Y₃Ni₂Ga₉ [#71] was studied in DFT-r2SCAN, where its resistivity times mean free path along worst axis equals 35.3 ×10⁻¹⁶ Ω m².
BiPt2O6 [P-31m] was studied in DFT-r2SCAN, where its resistivity times mean free path along worst axis equals 44.3 ×10⁻¹⁶ Ω m².
Ba4Pd3Ge [Pmm2] was studied in DFT-r2SCAN, where its resistivity times mean free path along worst axis equals 121 ×10⁻¹⁶ Ω m².
Within DFT-r2SCAN, ScPdSn [#189] is found to have a resistivity times mean free path along worst axis of 114 ×10⁻¹⁶ Ω m².
Within DFT-r2SCAN, YRhIn₅ [#123] is found to have a resistivity times mean free path along worst axis of 25.4 ×10⁻¹⁶ Ω m².
TaV₅W₄ [#123] was studied in DFT-r2SCAN, where its resistivity times mean free path along worst axis equals 10.5 ×10⁻¹⁶ Ω m².
Within DFT-r2SCAN, La2Au4Ga3Si [P-4m2] is found to have a resistivity times mean free path along worst axis of 26.0 ×10⁻¹⁶ Ω m².
Within r2SCAN+rVV10, InSbSe4 [P2/m] is found to have a resistivity times mean free path along worst axis of 285 ×10⁻¹⁶ Ω m².
Within r2SCAN+rVV10, La3GeBi [Cmcm] is found to have a resistivity times mean free path along worst axis of 40.3 ×10⁻¹⁶ Ω m² and a spin polarisation of current of 15 %.
Nb4NiRh4 [I4/mmm] was studied in DFT-r2SCAN, where its resistivity times mean free path along worst axis equals 13.6 ×10⁻¹⁶ Ω m².
LaSc4Mg5 [P4/mmm] was studied in DFT-r2SCAN, where its resistivity times mean free path along worst axis equals 27.5 ×10⁻¹⁶ Ω m² and its spin polarisation of current equals 6 %.
Sc6GaP2Se3 [C2/m] was studied in DFT-r2SCAN, where its resistivity times mean free path along worst axis equals 35.7 ×10⁻¹⁶ Ω m².
Hf₂AgZn₁₆ [#160] was studied in DFT-r2SCAN, where its resistivity times mean free path along worst axis equals 21.0 ×10⁻¹⁶ Ω m².
Within DFT-r2SCAN, Mg₅Ga₄ [#12] is found to have a resistivity times mean free path along worst axis of 19.7 ×10⁻¹⁶ Ω m².
Within DFT-r2SCAN, MgAuGa₃ [#11] is found to have a resistivity times mean free path along worst axis of 22.3 ×10⁻¹⁶ Ω m².
RhCu3Al4 [P4/mmm] was studied in DFT-r2SCAN, where its resistivity times mean free path along worst axis equals 13.7 ×10⁻¹⁶ Ω m².
Within DFT-r2SCAN, Y₃Mg₂C [#65] is found to have a resistivity times mean free path along worst axis of 59.6 ×10⁻¹⁶ Ω m² and a spin polarisation of current of -32 %.
Ni5Pt2GaSi2 [P4/mbm] was studied in DFT-r2SCAN, where its resistivity times mean free path along worst axis equals 37.5 ×10⁻¹⁶ Ω m².
In4GaBi [Immm] was studied in DFT-r2SCAN, where its resistivity times mean free path along worst axis equals 18.3 ×10⁻¹⁶ Ω m².
Pu4C2Cl5 [Immm] was studied in DFT-r2SCAN, where its resistivity times mean free path along worst axis equals 879 ×10⁻¹⁶ Ω m² and its spin polarisation of current equals -46 %.
Y7OsBr12 [R-3] was studied in r2SCAN+rVV10, where its resistivity times mean free path along worst axis equals 278 ×10⁻¹⁶ Ω m² and its spin polarisation of current equals -100 %.
Within DFT-r2SCAN, Zr3Ru4Zn [P4/mmm] is found to have a resistivity times mean free path along worst axis of 17.1 ×10⁻¹⁶ Ω m².
Within DFT-r2SCAN, LaTiRh [#129] is found to have a resistivity times mean free path along worst axis of 11.4 ×10⁻¹⁶ Ω m².
HfZrC₂ [#123] was studied in DFT-r2SCAN, where its resistivity times mean free path along worst axis equals 34.3 ×10⁻¹⁶ Ω m².